{"compound": "intermediate species in the vapor-phase ligand exchange of WOF4 with AlCl3 producing WOClF3 and AlCl2F", "system": "singlet, with both the old and the new bonds", "method": "PW6B95-D3(BJ)//ωB97X-D3(BJ)", "remark": "not checked against measurements", "enthalpy at 298 K relative to the separated reactants [kJ/mol]": -106.1}
{"compound": "the reactant complex of the gas-phase reaction MoO2Br2 + Si(OCH3)(OSiH3)3 → MoO2(CH3O)Br + SiBr(OSiH3)3", "system": "singlet; second reactant: a molecular model of a methoxy group; surface modeled: silica", "method": "PW6B95-D3(BJ)//ωB97X-D3(BJ)", "remark": "not checked against measurements", "enthalpy at 298 K relative to the separated reactants [kJ/mol]": -58.6}
{"compound": "entrance-channel complex of Si(CH3)3(OCH3)(g) + B(OH)(OSiH3)2(g) → Si(CH3)3(OB(OSiH3)2)(g) + CH3OH(g)", "system": "singlet; second reactant: a molecular model of boron's hydroxyl; surface modeled: silica", "method": "ωB97M-V//ωB97X-D3(BJ)", "remark": "not checked against measurements", "enthalpy at 298 K relative to the separated reactants [kJ/mol]": -34.4}
{"compound": "reactant adduct of the vapor-phase abstraction step RhCl(PF3)2 + H → Rh(PF3)2 + HCl", "system": "doublet", "method": "ωB97M-V//ωB97X-D3(BJ)", "remark": "not checked against measurements", "enthalpy at 298 K relative to the separated reactants [kJ/mol]": -179.7}